Simulation summary

## reaction Al(C2H5)2(Cp)* → Al(C2H5)(Cp)* + C2H5* on Al/Ru-terminated RuAl(110)
RPBE//rev-vdW-DF2 results
remark: an adsorbate's ring lies on the surface, and has nearly left its metal; the top lies below the separated reactants or products
barrier height from the adsorbed reactant to the transition state: -0.03 eV

## CH3CH2OH* → CH2CH2OH* + H*, Ru(0001), 1.9 chd nm⁻² precoverage, 1.59 nm² cell, chd: 1,3-cyclohexadiene
RPBE//rev-vdW-DF2 results
remark: the reactant is unbound in this method, so this means little
barrier height from the adsorbed reactant to the transition state: 1.13 eV

## the reaction BH3* → BH2* + H* on Mo(321) precovered with 1.8 acac per nm², 1.67 nm² cell, acac: acetylacetonate
r²SCAN+rVV10//rev-vdW-DF2 results
remark: the same calculation in rev-vdW-DF2 missed its lab check on clean surfaces' barriers; the layer has a lower arrangement that the search missed
barrier height from the adsorbed reactant to the transition state: 0.04 eV
reverse activation energy relative to the separately adsorbed products: 0.87 eV

## reaction Mo((CH3)3CN)(N(CH3)2)2* → Mo((CH3)3CN)(N(CH3)2)* + N(CH3)2* on Mo/Si-terminated tetragonal MoSi2(110)
r²SCAN+rVV10//rev-vdW-DF2 results
remark: the same calculation in rev-vdW-DF2 missed its lab check
barrier height from the adsorbed reactant to the transition state: 0.72 eV

## the reaction CH2NH2* → CHNH2* + H* on Ni/Si-terminated NiSi(010) (axes b < a < c)
RPBE//rev-vdW-DF2 results
barrier height from the adsorbed reactant to the transition state: 1.31 eV

## reaction Ir(MeCp)(cod)* → Ir(cod)* + (MeCp)* on Ir(111) precovered with 5.6 NH per nm², 1.61 nm² cell, cod: 1,5-cyclooctadiene
RPBE//rev-vdW-DF2 results
remark: the layer has a lower arrangement that the search missed; the search may have missed a lower arrangement of the layer; DFT didn't follow the whole path; the reactant is unbound in this method, so this means little
barrier height from the adsorbed reactant to the transition state: 2.69 eV

## HfSi(210) surface reaction SiHF3* → SiF3* + H* (Si-terminated slab, cell edges b < c < a)
optB88-vdW//rev-vdW-DF2 results
remark: the same calculation in rev-vdW-DF2 missed its lab check
barrier height from the adsorbed reactant to the transition state: 0.14 eV
apparent activation energy relative to the gas-phase reactant: -0.89 eV

## H elimination from adsorbed cyclo[CH2CH2CHCHCH2CHCHCH] to cyclo[CH2CH2CHCHCHCHCHCH]* and H* on the η2-CuAl(001) surface terminated by both Al and Cu (axes b < c < a)
r²SCAN+rVV10//rev-vdW-DF2 results
remark: the same calculation in rev-vdW-DF2 missed its lab check
barrier height from the adsorbed reactant to the transition state: 0.84 eV

## reaction Cu(CF3C(O)CC(CF3)O)(hfac)* → Cu(hfac)* + CF3C(O)CC(CF3)O* on Al/Cu-terminated θ-CuAl2(101), hfac: hexafluoroacetylacetonate
r²SCAN+rVV10//rev-vdW-DF2 results
remark: the same calculation in rev-vdW-DF2 missed its lab check; the surface itself rearranges
barrier height from the adsorbed reactant to the transition state: 0.32 eV

## decomposition of surface-bound Al(C2H5)2Cl to surface-bound Al(C2H5)Cl and C2H5 on aluminum-terminated Ni2Al3(10-11)
r²SCAN+rVV10//rev-vdW-DF2 results
remark: the same calculation in rev-vdW-DF2 missed its lab check
barrier height from the adsorbed reactant to the transition state: 0.16 eV
apparent activation energy relative to the gas-phase reactant: -1.75 eV

## O-transfer step from adsorbed PtO(CH2CHCH2) to the Pt(111) surface, PtO(CH2CHCH2)* → Pt(CH2CHCH2)* + O*
optB88-vdW//rev-vdW-DF2 results
remark: the same calculation in rev-vdW-DF2 missed its lab check
barrier height from the adsorbed reactant to the transition state: 0.02 eV

## SiH3CH3* → CH3* + SiH3* on Si-terminated NiSi2(111) with 15.6 preadsorbed Si atoms/nm², periodic surface cell of 1.15 square nanometres
rev-vdW-DF2 results
remark: this method missed its lab check on clean surfaces' barriers
barrier height from the adsorbed reactant to the transition state: 1.76 eV
apparent activation energy relative to the gas-phase reactant: 1.52 eV